{"compound": "Mg3O7Ti2", "space_group": "Cmc2_1", "system": "vanadium substituting for titanium, 25% V-doped", "method": "HSE03", "theoretical E_LUMO − E_HOMO [eV]": 2.542, "total magnetic moment per cell [Bohr magnetons]": 1, "maximum local spin moment [Bohr magnetons]": 0.967}